Compound & Space group & Case & Functional & Result \\
\hline
perovskite SrMoO3 & Pm-3m & wavelength: 1064, diameter: 100, height: 30 & FDTD & optical absorption efficiency at λ = 1064 nm 4.28; λ_res (disc) 1036 nm; resonant absorption efficiency Q_abs of the disc 4.63 \\
TlPbBi2 & P4/mmm & - & DFT-r2SCAN & ρ_calc 10.90 g cm⁻³; energy above the convex hull of competing phases 92 meV/atom; atomisation energy per atom 2.31 eV per atom; total density of states (TDOS) at E_F 0.49 per eV per atom \\